Simulation summary

Crystal  Space group  Case  Method  Remark  Result
amorphous multicomponent oxide with In, Ga and Zn cations in a mole ratio of 2:3:1  -  Ga atom (with a share of the trapped electrons; neighbours O at 1.85, 1.91 and 1.95 Å; nearest metal In at 2.75 Å; 1.55 Å from the defect) at an O vacancy (charge 0; the missing O was bonded to 2 In, 1 Ga and 1 Zn; nearest metals Ga at 1.6 Å, In at 1.7 Å, Zn at 2.1 Å, In at 2.5 Å and In at 3.5 Å)  r2SCAN ΔSCF  not checked against measurements; a learned potential made the glass  ΔEB(Ga 2p) with respect to the pristine-film Ga average -0.71 eV
In-Ga-O in the amorphous phase (In:Ga at. ratio 1:5)  -  Ga atom (neighbours O at 1.85, 1.86, 1.88 and 1.90 Å; nearest metal Ga at 2.77 Å; 3.15 Å from the defect) at an O vacancy (charge +2; the missing O was bonded to 3 Ga; nearest metals Ga at 2.1 Å, Ga at 2.6 Å, Ga at 2.7 Å, Ga at 3.1 Å and Ga at 3.4 Å)  r2SCAN ΔSCF  not checked against measurements; a learned potential made the glass; includes a lasting rearrangement of the glass; without the cell's charged background, about 0.2 eV higher per unit of positive charge  ΔEB(Ga 2p) with respect to the pristine-film Ga average 0.56 eV
amorphous InGaZnO4 (a-InGaZnO4)  -  Ga atom (with a share of the trapped electrons; neighbours O at 1.84, 1.88 and 1.98 Å; nearest metal In at 2.65 Å; 2.17 Å from the defect) at an O vacancy holding one H (charge -1; as H on metal; the missing O was bonded to 3 In and 1 Ga; nearest metals Ga at 2.0 Å, Ga at 2.2 Å, In at 2.3 Å, In at 2.3 Å and In at 2.9 Å)  HSE06 ΔSCF on r2SCAN geometries  not checked against measurements; a learned potential made the glass; metals trap two of the electrons, and in HSE06 such forms are almost never as stable as charge +1; includes a lasting rearrangement of the glass; without the cell's charged background, about 0.2 eV higher per unit of positive charge  ΔEB(Ga 2p) with respect to the pristine-film Ga average -0.04 eV
amorphous Ga2O3 (a-Ga2O3)  -  Ga atom (neighbours O at 1.85, 1.92, 1.96, 2.04, 2.09 and 2.10 Å; nearest metal Ga at 2.82 Å; 3.77 Å from the defect) at an O vacancy (charge +2; the missing O was bonded to 3 Ga; nearest metals Ga at 1.9 Å, Ga at 2.1 Å, Ga at 2.3 Å, Ga at 3.0 Å and Ga at 3.1 Å)  r2SCAN ΔSCF  not checked against measurements; a learned potential made the glass; includes a lasting rearrangement of the glass; without the cell's charged background, about 0.2 eV higher per unit of positive charge  ΔEB(Ga 2p) with respect to the pristine-film Ga average -0.83 eV
amorphous In-Ga-Zn oxide (In:Ga:Zn = 3:1:2)  -  Ga atom (neighbours O at 1.83, 1.83, 1.88 and 1.90 Å; nearest metal In at 3.01 Å), defect-free, quenched sample 7  LAK ΔSCF on r2SCAN geometries  not checked against measurements; a learned potential made the glass  ΔEB(Ga 2p) with respect to the pristine-film Ga average 0.02 eV
amorphous multicomponent oxide with In, Ga and Zn cations in a mole ratio of 1:2:1  -  Ga atom (neighbours O at 1.82, 1.85 and 1.86 Å; H at 1.65 Å; nearest metal Ga at 2.98 Å; 1.65 Å from the defect) at an O vacancy holding one H (charge +1; as H on metal; the missing O was bonded to 1 In and 2 Ga; nearest metals Ga at 1.8 Å, In at 1.9 Å, Ga at 2.2 Å, Ga at 3.6 Å and Ga at 3.7 Å)  LAK ΔSCF on r2SCAN geometries  not checked against measurements; a learned potential made the glass; includes a lasting rearrangement of the glass; without the cell's charged background, about 0.2 eV higher per unit of positive charge  ΔEB(Ga 2p) with respect to the pristine-film Ga average -0.01 eV
AlN  -  H_{i}–Ga_{Al} pair, charge +1, atom: Ga with 4 N at 1.93 to 1.95 Å, part of the defect  PBEsol ΔSCF on r2SCAN geometries  such values missed their lab check, which had only other elements  Ga 2p XPS chemical shift vs. Ga on the Al site (q = 0) 0.48 eV
amorphous multicomponent oxide with In, Ga and Zn cations in a mole ratio of 1:1:2  -  Ga atom (with a share of the trapped electrons; neighbours O at 1.88, 1.90 and 1.91 Å; nearest metal Zn at 2.68 Å; 1.43 Å from the defect) at an O vacancy (charge 0; the missing O was bonded to 1 Ga and 3 Zn; nearest metals Ga at 1.4 Å, Zn at 1.7 Å, Zn at 2.0 Å, Zn at 2.2 Å and In at 2.9 Å)  LAK ΔSCF on r2SCAN geometries  not checked against measurements; a learned potential made the glass  ΔEB(Ga 2p) with respect to the pristine-film Ga average -0.55 eV
amorphous multicomponent oxide with In, Ga and Zn cations in a mole ratio of 1:3:2  -  Ga atom (with a share of the trapped electrons; neighbours O at 1.83, 1.88 and 1.89 Å; nearest metal In at 2.57 Å; 2.67 Å from the defect) at an O vacancy holding one H (charge -1; as H on metal; the missing O was bonded to 2 Ga and 1 Zn; nearest metals Zn at 1.9 Å, Ga at 2.0 Å, Ga at 2.7 Å, Ga at 3.2 Å and In at 3.4 Å)  LAK ΔSCF on r2SCAN geometries  not checked against measurements; a learned potential made the glass; metals trap two of the electrons, and in HSE06 such forms are almost never as stable as charge +1; without the cell's charged background, about 0.2 eV higher per unit of positive charge  ΔEB(Ga 2p) with respect to the pristine-film Ga average -0.80 eV
In-Ga-O in the amorphous phase (In:Ga at. ratio 3:1)  -  nearest metal to an H on metal at an O vacancy holding one H (charge -1; with two electrons trapped on metals)  r2SCAN ΔSCF  not checked against measurements; a learned potential made the glass; without the cell's charged background, about 0.2 eV higher per unit of positive charge; most sites may ionize in a larger cell; some sites include a lasting rearrangement of the glass; most sites are probably less stable than at charge +1  Ga 2p core-level shift (CLS) averaged over 5 Ga sites and referenced to the mean Ga binding energy in the defect-free film -0.03 eV; minimum Ga 2p core-level binding-energy shift over 5 Ga sites (relative to the Ga mean in the defect-free film) -0.23 eV; Eb(Ga 2p, highest of 5 Ga sites) − Eb(Ga 2p, defect-free film mean) 0.16 eV
amorphous multicomponent oxide with In, Ga and Zn cations in a mole ratio of 3:1:1  -  Ga atom (neighbours O at 1.83, 1.86, 1.86, 1.93 and 2.15 Å; nearest metal Zn at 2.80 Å; 2.6 Å from the defect) at interstitial H (charge +1; as a hydroxyl; nearest metals Ga at 2.6 Å, In at 2.6 Å, In at 2.6 Å, In at 3.0 Å and Zn at 3.2 Å)  r2SCAN ΔSCF  not checked against measurements; a learned potential made the glass; without the cell's charged background, about 0.2 eV higher per unit of positive charge  ΔEB(Ga 2p) with respect to the pristine-film Ga average 0.28 eV
amorphous In-Ga-Zn oxide (In:Ga:Zn = 2:1:2)  -  Ga atom (neighbours O at 1.81, 1.82, 1.86 and 1.91 Å; nearest metal Ga at 3.20 Å), defect-free, quenched sample 1  HSE06 ΔSCF on r2SCAN geometries  not checked against measurements; a learned potential made the glass  ΔEB(Ga 2p) with respect to the pristine-film Ga average 0.30 eV
amorphous multicomponent oxide with In, Ga and Zn cations in a mole ratio of 1:1:4  -  Ga atom (neighbours O at 1.85, 1.86, 1.87 and 1.90 Å; nearest metal Zn at 3.07 Å), defect-free, quenched sample 2  r2SCAN ΔSCF  not checked against measurements; a learned potential made the glass  ΔEB(Ga 2p) with respect to the pristine-film Ga average -0.09 eV
GaAs  -  O_{i}, charge 0, atom: Ga with 1 O at 1.83 Å and 3 As at 2.42 to 2.43 Å, 1.8 Å from the defect  r2SCAN ΔSCF  such values missed their lab check, which had only other elements; one k-point can split like atoms by about 0.3 eV; it probably gave Ga-O's shift in GaAs the wrong sign  Ga 2p binding energy shift with respect to the pristine bulk -0.21 eV
slab of GaN with SiO2-covered polar faces  -  Ga atom (bonded to 1 H at 1.54 Å and 3 O at 1.87 to 1.92 Å; bonded to the added H; 2.2 Å into the amorphous SiO2 from the interface at the N face (000-1) of GaN) at interstitial H (charge -1; 3.7 Å into the amorphous SiO2 from the interface at the N face (000-1) of GaN) in a stack  PBEsol ΔSCF on HSE06 geometries  atoms' shifts narrowly missed their lab check; one small model of the interface; not converged with the cell's size  Ga 2p CLS vs. the same atom with the defect absent -1.06 eV; Ga 2p core-level shift in the initial-state approximation, with respect to the same atom in the absence of the defect -1.19 eV
amorphous multicomponent oxide with In, Ga and Zn cations in a mole ratio of 1:4:1  -  Ga atom (neighbours O at 1.83, 1.86 and 1.92 Å; H at 1.55 Å; nearest metal Zn at 2.95 Å; 1.55 Å from the defect) at interstitial H (charge -1; as H on metal; nearest metals Ga at 1.6 Å, Ga at 2.9 Å, Ga at 3.1 Å, In at 3.2 Å and In at 3.2 Å)  HSE06 ΔSCF on r2SCAN geometries  not checked against measurements; a learned potential made the glass; usually not the lowest form at this charge; includes a lasting rearrangement of the glass; without the cell's charged background, about 0.2 eV higher per unit of positive charge  ΔEB(Ga 2p) with respect to the pristine-film Ga average -0.48 eV
amorphous multicomponent oxide with In, Ga and Zn cations in a mole ratio of 4:2:3  -  metal with a share of the trapped electrons at interstitial H (charge -1; with two electrons trapped on metals)  r2SCAN ΔSCF  not checked against measurements; a learned potential made the glass; without the cell's charged background, about 0.2 eV higher per unit of positive charge; some sites include a lasting rearrangement of the glass; most sites are probably less stable than at charge +1  Ga 2p core-level shift (CLS) averaged over 4 Ga sites and referenced to the mean Ga binding energy in the defect-free film -0.35 eV; minimum Ga 2p core-level binding-energy shift over 4 Ga sites (relative to the Ga mean in the defect-free film) -0.55 eV; Eb(Ga 2p, highest of 4 Ga sites) − Eb(Ga 2p, defect-free film mean) -0.15 eV
amorphous multicomponent oxide with In, Ga and Zn cations in a mole ratio of 2:1:1  -  Ga atom (neighbours O at 1.83, 1.87, 1.88 and 1.92 Å; nearest metal Ga at 2.73 Å; 2.25 Å from the defect) at an O vacancy (charge +2; the missing O was bonded to 2 Ga and 1 Zn; nearest metals Zn at 2.0 Å, Ga at 2.2 Å, Ga at 2.3 Å, Ga at 2.5 Å and Ga at 3.3 Å)  LAK ΔSCF on r2SCAN geometries  not checked against measurements; a learned potential made the glass; without the cell's charged background, about 0.2 eV higher per unit of positive charge  ΔEB(Ga 2p) with respect to the pristine-film Ga average 0.96 eV
CuAu-type In0.5Ga0.5As  -  As_{i}, In and Ga in alternate (001) planes (the real alloy is mostly random), charge +1, atom: Ga with 3 As at 2.33 to 2.39 Å, part of the defect  HSE06 ΔSCF on r2SCAN geometries  such values missed their lab check, which had only other elements; one k-point can split like atoms by about 0.3 eV  Ga 2p binding energy shift with respect to the pristine bulk 0.47 eV
wurtzite GaN  P63mc  N on Ga's site, charge 0, atom: Ga with 4 N at 1.84 to 1.97 Å, 3.4 Å from the defect  HSE06 ΔSCF on r2SCAN geometries  such values missed their lab check, which had only other elements  Ga 2p binding energy shift with respect to the pristine bulk -0.60 eV
amorphous In-Ga oxide (In:Ga = 1:1)  -  Ga atom (with a share of the trapped electrons; neighbours O at 1.86, 1.88 and 1.97 Å; nearest metal Ga at 2.58 Å; 1.53 Å from the defect) at an O vacancy (charge 0; the missing O was bonded to 1 In and 2 Ga; nearest metals Ga at 1.5 Å, Ga at 1.6 Å, In at 2.3 Å, In at 3.5 Å and Ga at 3.6 Å)  LAK ΔSCF on r2SCAN geometries  not checked against measurements; a learned potential made the glass; includes a lasting rearrangement of the glass  ΔEB(Ga 2p) with respect to the pristine-film Ga average -0.25 eV